Within LAK on r²SCAN geometries, an In atom (bonded to 4 O; 3.99 Å from the defect) at interstitial H (charge +1; as a hydroxyl; nearest metals Ga at 2.5 Å, In at 2.7 Å, Zn at 2.8 Å, Ga at 3.1 Å and In at 3.1 Å) in amorphous 3:2:1 indium-gallium-zinc oxide (remark: such values missed their lab check, which had only other elements; a learned potential made the glass; includes a lasting rearrangement of the glass) is found to have a C_Q (e²qQ/h) of ¹¹⁵In of -139 MHz.
Within LAK on r²SCAN geometries, an In atom (bonded to 5 O; 3.34 Å from the defect) at an O vacancy (charge +2; the missing O was bonded to 4 In; nearest metals In at 2.2 Å, In at 2.4 Å, In at 2.6 Å, Ga at 2.7 Å and In at 2.8 Å) in amorphous 2:3:1 indium-gallium-zinc oxide (remark: such values missed their lab check, which had only other elements; a learned potential made the glass) is found to have a C_Q (e²qQ/h) of ¹¹⁵In of 198 MHz.
Within LAK on r²SCAN geometries, an In atom (bonded to 5 O; 3.06 Å from the defect) at interstitial H (charge -1; as a hydroxyl; nearest metals Zn at 2.4 Å, Zn at 2.5 Å, In at 2.7 Å, In at 2.8 Å and In at 3.0 Å) in amorphous indium-zinc oxide (2:1 In:Zn) (remark: such values missed their lab check, which had only other elements; a learned potential made the glass; metals trap two of the electrons, and in HSE06 such forms are almost never as stable as charge +1; includes a lasting rearrangement of the glass) is found to have a C_Q (e²qQ/h) of ¹¹⁵In of 279 MHz.
Within r²SCAN with semicore states, an In atom (bonded to 6 O at 2.16 to 2.31 Å) in amorphous indium-gallium oxide (2:1 In:Ga) (pristine structure from quench run 8) (remark: such values missed their lab check, which had only other elements; a learned potential made the glass) is found to have a C_Q (e²qQ/h) of ¹¹⁵In of 237 MHz.
Within LAK on r²SCAN geometries, an In atom (bonded to 6 O at 2.05 to 2.36 Å) in a-In₂O₃ (pristine structure from quench run 6) (remark: such values missed their lab check, which had only other elements; a learned potential made the glass) is found to have a C_Q (e²qQ/h) of ¹¹⁵In of 209 MHz.
An In atom (bonded to 6 O; to 5 O without the defect; 3.26 Å from the defect) at an O vacancy (charge +2; the missing O was bonded to 3 In and 1 Ga; nearest metals In at 2.2 Å, Ga at 2.2 Å, In at 2.3 Å, In at 2.5 Å and In at 3.3 Å) in amorphous In-Ga oxide (In:Ga = 3:1) was studied in r2SCAN (remark: such values missed their lab check, which had only other elements; a learned potential made the glass; the structure isn't a minimum in HSE06; the sign means little, as η is near 1), where its C_Q (e²qQ/h) of ¹¹⁵In equals -221 MHz and its quadrupole asymmetry parameter η equals 0.97.
An In atom (bonded to 5 O; 2.87 Å from the defect) at interstitial H (charge +1; as a hydroxyl; nearest metals Zn at 2.4 Å, Ga at 2.5 Å, In at 2.6 Å, In at 2.8 Å and In at 2.9 Å) in amorphous 4:1:1 indium-gallium-zinc oxide was studied in LAK on r²SCAN geometries (remark: such values missed their lab check, which had only other elements; a learned potential made the glass), where its C_Q (e²qQ/h) of ¹¹⁵In equals 104 MHz.
An In atom (bonded to 5 O; to 6 O without the defect; 2.53 Å from the defect) at an O vacancy (charge +2; the missing O was bonded to 3 In and 1 Ga; nearest metals In at 2.4 Å, In at 2.5 Å, Ga at 2.7 Å, In at 2.7 Å and Ga at 3.2 Å) in amorphous indium-gallium oxide (1:1 In:Ga) was studied in r2SCAN (remark: such values missed their lab check, which had only other elements; a learned potential made the glass; the structure isn't a minimum in HSE06), where its C_Q (e²qQ/h) of ¹¹⁵In equals 279 MHz and its quadrupole asymmetry parameter η equals 0.12.